We ran ωB97M-V/SMD//B3LYP-D4 on the aqueous cleavage of the Si-O bond of SiF3-OTi(OH)3 (a cluster model of a silicate of Ti) by OH⁻ (3 further explicit waters, etchant at 1 mol/L, associative path) (remark: this method missed its lab check; includes the metal's uptake of water; the metal may hold too few waters; forms with a further bridge, which can be much lower, were left out) and found that its ΔE_elec of the adduct intermediate Int3 vs. separated reactants is -145.5 kJ mol⁻¹, its ΔE_elec of TS4 (Si–O cleavage) vs. separated reactants is -116.7 kJ mol⁻¹ and its ΔE_elec of the product complex vs. separated reactants is -142.6 kJ mol⁻¹.
When the cleavage of the Si–N bond of the silicon nitride cluster model SiF3-NHSiH3 by HF in aqueous solution (associative pathway, 6 additional explicit waters, etchant concentration 1 mol/L) is calculated with ωB97M-V/SMD//B3LYP-D4 (remark: this method missed its lab check), the ΔE_elec of the adduct intermediate Int3 vs. separated reactants is -139.2 kJ mol⁻¹, the electronic energy of the fourth transition state relative to the separated reactants (Si-N breaks and H transfer) is -86.7 kJ/mol and the ΔE_elec of the product complex vs. separated reactants is -130.5 kJ mol⁻¹.
We ran ωB97M-V/SMD//B3LYP-D4 on the aqueous reaction Si(NH2)2(OH)-NHSiH3 + HF2⁻ (Si–N scission, SiN_x cluster model) (1 further explicit water, etchant at 1 mol/L, associative path) (remark: this method missed its lab check; with so few waters the separated reactants lie too high, so the etchant seems too reactive) and found that its ΔE_elec of the adduct intermediate Int3 vs. separated reactants is -39.3 kJ mol⁻¹, its ΔE_elec of TS4 (Si–N cleavage) vs. separated reactants is -31.0 kJ mol⁻¹ and its ΔE_elec of the product complex vs. separated reactants is -104.1 kJ mol⁻¹.
We ran ωB97M-V/SMD//B3LYP-D4 on the aqueous cleavage of the Si-N bond of Si(NH2)F2-N(SiH3)2 (a cluster model of silicon nitride) by HF with HCl (3 further explicit waters, etchant at 1 mol/L, its parts already together, associative path) (remark: this method missed its lab check) and found that its ΔE_elec of the adduct intermediate Int3 vs. separated reactants is -185.5 kJ mol⁻¹, its electronic energy change from the separated reactants to the fourth transition state (transfer of hydrogen) is -155.8 kJ mol⁻¹, its electronic energy ΔE of the fourth reaction intermediate (adduct) referenced to infinitely separated reactants is -165.4 kJ mol⁻¹ and its ΔE_elec of the product complex vs. separated reactants is -163.6 kJ mol⁻¹.